[r2SCAN] La2Ni6ZnGe (C2/m): imaginary part of the dielectric constant due to interband transitions at 3 eV = 10, imaginary part of the dielectric constant due to interband transitions at 5 eV = 6.9
[r2SCAN] LiPt2CdH (P4/mmm, No. 123): imaginary part of the dielectric constant due to interband transitions at 0.5 eV = 23, imaginary part of the dielectric constant due to interband transitions at 0.75 eV = 10, imaginary part of the dielectric constant due to interband transitions at 1 eV = 6.6, imaginary part of the dielectric constant due to interband transitions at 1.25 eV = 6.2, imaginary part of the dielectric constant due to interband transitions at 1.5 eV = 6.9, imaginary part of the dielectric constant due to interband transitions at 2 eV = 13
[r2SCAN] Zr3TiAu4 (P4mm): imaginary part of the dielectric constant due to interband transitions at 3 eV = 15, imaginary part of the dielectric constant due to interband transitions at 5 eV = 9.0
[r2SCAN] LaSc2MgCu4 (R-3m): imaginary part of the dielectric constant due to interband transitions at 3 eV = 8.8, imaginary part of the dielectric constant due to interband transitions at 5 eV = 7.2
[r2SCAN] Ca2Cu3Zn4Al (P-4m2, No. 115): imaginary part of the dielectric constant due to interband transitions at 3 eV = 4.1, imaginary part of the dielectric constant due to interband transitions at 5 eV = 4.7
[r2SCAN] CrFe (P4/nmm, No. 129): imaginary part of the dielectric constant due to interband transitions at 3 eV = 22, imaginary part of the dielectric constant due to interband transitions at 5 eV = 8.8
[r2SCAN] Pt6AlSn (P4/mmm, No. 123): imaginary part of the dielectric constant due to interband transitions at 0.5 eV = 12, imaginary part of the dielectric constant due to interband transitions at 0.75 eV = 17, imaginary part of the dielectric constant due to interband transitions at 1 eV = 24, imaginary part of the dielectric constant due to interband transitions at 1.25 eV = 31, imaginary part of the dielectric constant due to interband transitions at 1.5 eV = 37, imaginary part of the dielectric constant due to interband transitions at 2 eV = 39
[r2SCAN] TiCo6Si6 (P6/mmm): imaginary part of the dielectric constant due to interband transitions at 3 eV = 17, imaginary part of the dielectric constant due to interband transitions at 5 eV = 11
[r²SCAN+rVV10] YAuBi2 (P4/nmm): imaginary part of the dielectric constant due to interband transitions at 3 eV = 13, imaginary part of the dielectric constant due to interband transitions at 5 eV = 6.8
[r2SCAN] Sc6RhIr5 (Cmmm, No. 65): imaginary part of the dielectric constant due to interband transitions at 3 eV = 6.4, imaginary part of the dielectric constant due to interband transitions at 5 eV = 20
[r2SCAN] NiPdGaAl (F-43m): imaginary part of the dielectric constant due to interband transitions at 0.5 eV = 2.3, imaginary part of the dielectric constant due to interband transitions at 0.75 eV = 1.9, imaginary part of the dielectric constant due to interband transitions at 1 eV = 0.83, imaginary part of the dielectric constant due to interband transitions at 1.25 eV = 1.4, imaginary part of the dielectric constant due to interband transitions at 1.5 eV = 2.9, imaginary part of the dielectric constant due to interband transitions at 2 eV = 5.2
[r2SCAN] Ag6Zn3Al2 (R-3m, No. 166): imaginary part of the dielectric constant due to interband transitions at 0.5 eV = 122, imaginary part of the dielectric constant due to interband transitions at 0.75 eV = 55, imaginary part of the dielectric constant due to interband transitions at 1 eV = 40, imaginary part of the dielectric constant due to interband transitions at 1.25 eV = 33, imaginary part of the dielectric constant due to interband transitions at 1.5 eV = 22, imaginary part of the dielectric constant due to interband transitions at 2 eV = 15
[r2SCAN] Sr4Pd3Cu (Pmm2, No. 25): imaginary part of the dielectric constant due to interband transitions at 0.5 eV = 15, imaginary part of the dielectric constant due to interband transitions at 0.75 eV = 22, imaginary part of the dielectric constant due to interband transitions at 1 eV = 24, imaginary part of the dielectric constant due to interband transitions at 1.25 eV = 19, imaginary part of the dielectric constant due to interband transitions at 1.5 eV = 15, imaginary part of the dielectric constant due to interband transitions at 2 eV = 12
[r²SCAN+rVV10] Ca9Bi3N2 (P-3m1, No. 164): imaginary part of the dielectric constant due to interband transitions at 0.5 eV = 20, imaginary part of the dielectric constant due to interband transitions at 0.75 eV = 5.9, imaginary part of the dielectric constant due to interband transitions at 1 eV = 1.7, imaginary part of the dielectric constant due to interband transitions at 1.25 eV = 3.3, imaginary part of the dielectric constant due to interband transitions at 1.5 eV = 7.0, imaginary part of the dielectric constant due to interband transitions at 2 eV = 3.3
[r2SCAN] Cu3MgTe4 (P-43m, No. 215): imaginary part of the dielectric constant due to interband transitions at 3 eV = 0.84, imaginary part of the dielectric constant due to interband transitions at 5 eV = 13
[r2SCAN] AgAuSb (F-43m): imaginary part of the dielectric constant due to interband transitions at 3 eV = 20, imaginary part of the dielectric constant due to interband transitions at 5 eV = 5.4
[r2SCAN] Ca2AuGe2 (C2/m): imaginary part of the dielectric constant due to interband transitions at 3 eV = 16, imaginary part of the dielectric constant due to interband transitions at 5 eV = 5.6
[r2SCAN] Pt8Ge2B (C2/m, No. 12): imaginary part of the dielectric constant due to interband transitions at 3 eV = 15, imaginary part of the dielectric constant due to interband transitions at 5 eV = 8.8
[r2SCAN] Pt2RhGe (P4/mmm, No. 123): imaginary part of the dielectric constant due to interband transitions at 3 eV = 26, imaginary part of the dielectric constant due to interband transitions at 5 eV = 8.2
[r2SCAN] ZrAgIn (P-6m2, No. 187): imaginary part of the dielectric constant due to interband transitions at 0.5 eV = 38, imaginary part of the dielectric constant due to interband transitions at 0.75 eV = 57, imaginary part of the dielectric constant due to interband transitions at 1 eV = 37, imaginary part of the dielectric constant due to interband transitions at 1.25 eV = 25, imaginary part of the dielectric constant due to interband transitions at 1.5 eV = 23, imaginary part of the dielectric constant due to interband transitions at 2 eV = 18
[r2SCAN] Sr4Mg3Ag (P4/mmm): imaginary part of the dielectric constant due to interband transitions at 3 eV = 5.2, imaginary part of the dielectric constant due to interband transitions at 5 eV = 1.9
[r2SCAN] IrAuZn2 (I4/mmm, No. 139): imaginary part of the dielectric constant due to interband transitions at 0.5 eV = 15, imaginary part of the dielectric constant due to interband transitions at 0.75 eV = 21, imaginary part of the dielectric constant due to interband transitions at 1 eV = 20, imaginary part of the dielectric constant due to interband transitions at 1.25 eV = 20, imaginary part of the dielectric constant due to interband transitions at 1.5 eV = 20, imaginary part of the dielectric constant due to interband transitions at 2 eV = 16
[r2SCAN] WRh5Zn4 (P4/mmm, No. 123): imaginary part of the dielectric constant due to interband transitions at 0.5 eV = 70, imaginary part of the dielectric constant due to interband transitions at 0.75 eV = 38, imaginary part of the dielectric constant due to interband transitions at 1 eV = 27, imaginary part of the dielectric constant due to interband transitions at 1.25 eV = 19, imaginary part of the dielectric constant due to interband transitions at 1.5 eV = 19, imaginary part of the dielectric constant due to interband transitions at 2 eV = 17
[r²SCAN+rVV10] La4SnSe2S (Imma, No. 74): imaginary part of the dielectric constant due to interband transitions at 3 eV = 5.9, imaginary part of the dielectric constant due to interband transitions at 5 eV = 7.3
[r2SCAN] LuRhPo (F-43m): imaginary part of the dielectric constant due to interband transitions at 3 eV = 14, imaginary part of the dielectric constant due to interband transitions at 5 eV = 11
[r2SCAN] ErCd2 (P6/mmm, No. 191): imaginary part of the dielectric constant due to interband transitions at 3 eV = 12, imaginary part of the dielectric constant due to interband transitions at 5 eV = 6.3
[r2SCAN] Zr3RhN (Cmcm, No. 63): imaginary part of the dielectric constant due to interband transitions at 3 eV = 11, imaginary part of the dielectric constant due to interband transitions at 5 eV = 9.6
[r2SCAN] Sc2MgIr3 (Cmmm, No. 65): imaginary part of the dielectric constant due to interband transitions at 0.5 eV = 55, imaginary part of the dielectric constant due to interband transitions at 0.75 eV = 17, imaginary part of the dielectric constant due to interband transitions at 1 eV = 11, imaginary part of the dielectric constant due to interband transitions at 1.25 eV = 23, imaginary part of the dielectric constant due to interband transitions at 1.5 eV = 26, imaginary part of the dielectric constant due to interband transitions at 2 eV = 14
[r2SCAN] Pd2TiIn (P63/mmc, No. 194): imaginary part of the dielectric constant due to interband transitions at 3 eV = 16, imaginary part of the dielectric constant due to interband transitions at 5 eV = 9.8
[r2SCAN] NiAuAs4 (P21/c): imaginary part of the dielectric constant due to interband transitions at 0.5 eV = 25, imaginary part of the dielectric constant due to interband transitions at 0.75 eV = 17, imaginary part of the dielectric constant due to interband transitions at 1 eV = 21, imaginary part of the dielectric constant due to interband transitions at 1.25 eV = 32, imaginary part of the dielectric constant due to interband transitions at 1.5 eV = 32, imaginary part of the dielectric constant due to interband transitions at 2 eV = 33
[r2SCAN] Zr3AsN (Cmcm): imaginary part of the dielectric constant due to interband transitions at 3 eV = 10, imaginary part of the dielectric constant due to interband transitions at 5 eV = 8.9
[r2SCAN] Mg2PdSi2 (C2/m, No. 12): imaginary part of the dielectric constant due to interband transitions at 0.5 eV = 49, imaginary part of the dielectric constant due to interband transitions at 0.75 eV = 29, imaginary part of the dielectric constant due to interband transitions at 1 eV = 21, imaginary part of the dielectric constant due to interband transitions at 1.25 eV = 17, imaginary part of the dielectric constant due to interband transitions at 1.5 eV = 13, imaginary part of the dielectric constant due to interband transitions at 2 eV = 14